Calculated properties

1. LaMoO3 (Pnma, orthorhombic), temperature: 300: Boltzmann equation in r2SCAN+U (remark: without scattering by spins) average κ_lat (r2SCAN+U, 300 K) 5.24 W m⁻¹ K⁻¹, lattice thermal conductivity along the least conductive direction at 300 K (BTE, r2SCAN+U) 5.01 W m⁻¹ K⁻¹, ratio of κ_ph along the most conductive direction to that along the least conductive (300 K, Boltzmann equation, r²SCAN+U) 1.08
2. tetragonal strontium titanate, temperature: 300: Boltzmann equation in r2SCAN+U average κ_lat (r2SCAN+U, 300 K) 5.91 W m⁻¹ K⁻¹, lattice thermal conductivity along the least conductive direction at 300 K (BTE, r2SCAN+U) 5.80 W m⁻¹ K⁻¹, ratio of κ_ph along the most conductive direction to that along the least conductive (300 K, Boltzmann equation, r²SCAN+U) 1.05, average phonon linewidth-to-frequency ratio at 300 K from the Boltzmann transport equation with r2SCAN+U 5.06 %, relative contribution of phonon coherences to the lattice thermal conductivity at 300 K (BTE, r2SCAN+U) 19.46 % [lab value: SrTiO3 (cubic, Pm-3m): thermal conductivity = 12.5 W/(m K) (single crystal, 250 K)]